Experimentally, SiC (3C, F-43m) has a smallest direct gap of 6.0 eV (298 K). LDA gives SiC (carborundum) (space group P3m1, no. 156) a theoretical smallest direct gap of 2.812 eV.
HSE06 predicts that Ag3TaSSe3 (space group R3m) has a theoretical smallest direct gap of 3.098 eV and a hole mass (harmonic mean over directions) of 0.694 m_e.
PBEsol predicts that CaInBr3 (space group R3m) (on the lattice of CaInCl3) has a theoretical smallest direct gap of 3.308 eV.
HSE06+D3(BJ) predicts that Ti2HfS4Se2 (space group Cm) has a theoretical smallest direct gap of 0.919 eV.
LDA predicts that O2 Se2 Sr2 Zr1 (space group I4/mmm, no. 139) has a theoretical smallest direct gap of 1.501 eV.
HSE06 predicts that Ba4 O10 Ti3 (space group I4/mmm, no. 139) has a theoretical smallest direct gap of 3.314 eV.
DD-r2SCANH predicts that CTe2 (carbon ditelluride) (space group Pbcn, no. 60) has a theoretical smallest direct gap of 1.931 eV.
HSE06+D3 predicts that C10H12N2O8Se2 (space group P-1, no. 2) has a theoretical smallest direct gap of 5.321 eV.
DD-RSH-CAM gives F14 N2 Pd1 (space group I4/m, no. 87) ((001) biaxial strain, ε = +1.5%) a theoretical smallest direct gap of 9.635 eV.
HSE06 gives CaSnSb2 (space group I-42d) a theoretical smallest direct gap of 0.907 eV.
TASK gives Br1 Li6 O5 P1 (space group F-43m, no. 216) ((001) biaxial strain, ε = +0.5%) a theoretical smallest direct gap of 8.175 eV.
HSE06+D3(BJ) gives Ag2 Bi2 O4 Se2 Zr1 (space group I4/mmm, no. 139) a theoretical smallest direct gap of 1.984 eV.
Experiment gives HgSe (F-43m) a band gap of 0.0 eV (zero-gap material). LDA predicts that cinnabar-type mercury(II) selenide (space group P3221, no. 154) has a theoretical smallest direct gap of 0.796 eV.
r2SCAN predicts that tetragonal zircon bismuth vanadium tetraoxide ([001] axis strained uniaxially by +0.75%) has a theoretical smallest direct gap of 2.840 eV.
HSE06 predicts that Ag1 Al1 Cd2 Se4 (space group Cm, no. 8) ([100] axis strained uniaxially by -3%) has a theoretical smallest direct gap of 1.282 eV, an energy relative to the unstrained cell of 3.555 meV/atom and a uniaxial stress, positive in tension of -1.312 GPa.
LDA gives Fe4 Hf3 Sn1 (space group R-3m, no. 166) (remark: doubtful: the gap is so narrow that the bands may be crossed or inverted) a theoretical smallest direct gap of 0.059 eV.